crystal	symmetry	case	theory	remark	result
MgZnO2	R-3m	-	PBEsol	-	volume 9.5 Å³ per atom
D023 ZrAl3	I4/mmm	(100) surface, 10.0 Å film	PBEsol	-	surface energy 1.86 J/m²
PtNiGe2 (010) surface	Pmc2_1	6.0 Å thin film	PBEsol	-	work function 4.80 eV
InGa3Se2S2	P3m1	neutral Se-on-S antisite (next to 3 In), 32-atom cell	PBE+D3(BJ)	-	mean outward shift of the defect site's first shell of neighbours 0.023 Å; largest shift of a host atom 0.032 Å
Zr2N	P4_2/mnm	substitutional tin impurity at the zirconium site, 1-in-16 replacement	PBEsol	-	density of states within about 0.4 eV of the Fermi level 0.515 states/eV per atom
Cr6CdGe	Pm-3	neutral Ge vacancy, 32-atom cell	PBEsol	-	density of states within about 0.4 eV of the Fermi level 0.781 states/eV per atom
ordered GaSe0.25S0.75	P3m1	neutral selenium vacancy, 32-atom simulation cell, -2.4% equibiaxial strain parallel to (0001)	HSE06@PBE	-	theoretical widest gap near the Fermi level 1.142 eV; theoretical gap between filled and empty levels 1.142 eV
SiPb	P6_3mc	substitutional indium impurity at the lead site, 1-in-18 replacement	revTPSS	doubtful: it includes the strain energy of another functional's geometry	substitution energy -0.43 eV
C54 TiGe2	Fddd	(010) surface, 4.3 Å film	SevenNet-0 (machine-learned potential)	-	surface energy 0.91 J/m²
ordered Mg0.25Zn0.75O	P3m1	substitutional aluminum impurity at the zinc site (site 1 of 3), 1-in-12 replacement	PBE	-	substitution energy -2.65 eV
HfTi3CN	Amm2	W substituting for Hf, 1 in 4	PBEsol	-	substitution energy 0.55 eV
ordered AlAs0.2Sb0.8	R3m	-	r²SCAN+D3(BJ)	doubtful: it includes the strain energy of another functional's geometry	energy of formation -0.26 eV per atom
zinc-blende InSb	F-43m	neutral In vacancy, 32-atom cell	PBEsol	-	mean outward shift of the defect site's first shell of neighbours -0.501 Å; largest shift of a host atom 0.501 Å
ordered Sn0.5Ge0.5	Cm	substitutional antimony impurity at the germanium site (site 1 of 5), 1-in-15 replacement	PBE	doubtful: it includes the strain energy of another functional's geometry	substitution energy 0.17 eV
ordered Mg0.5Cd0.5Se0.25Te0.75	Pmmm	neutral antisite selenium on the tellurium sublattice (next to 2 Cd and 4 Mg), vs. pure elements, 32 atoms/cell	r²SCAN+D3(BJ)-ATM	doubtful: it includes the strain energy of another functional's geometry	defect formation energy -0.48 eV
CoNi (10-10) surface	R-3m	3.5 Å thin film	PBEsol	-	surface energy 2.76 J/m²
Ag2PdSn	Pmn2_1	-	PBEsol	-	theoretical band gap 0.00 eV
orthorhombic ZnSiN2	Pna21	(010) surface, 9.4 Å film	PBE+D3(BJ)	-	ionization potential 6.06 eV
TiW2 (100) surface	Fmmm	7.8 Å thin film	PBEsol	-	work function 4.08 eV
tin carbide (SnC)	P6_3mc	neutral interstitial tin, 36-atom host supercell, Sn-rich regime	r2SCAN	-	defect formation energy 8.24 eV
Cu4OSe	P-43m	Bi substituting for Se, 1 in 4	PBEsol	-	mean distance from the doped site to its 4 nearest neighbours 2.552 Å; change in volume per atom -0.143 %
palladium monosilicide (PdSi)	P2_13	substitutional arsenic impurity at the silicon site, 1-in-16 replacement	r2SCAN	-	lattice constant a 4.864 Å; mean distance from the doped site to its 13 nearest neighbours 2.864 Å; change in volume per atom 1.198 %
CoNiAl2 (010) surface	Pmc2_1	9.8 Å thin film	r2SCAN	-	density of states within about 0.2 eV of the Fermi level 0.490 states/eV per atom
molybdenum (Mo)	-	(110)-oriented film, approximately 9 Å thick, with Ta on the outermost Mo sites	PBEsol	-	work function 4.87 eV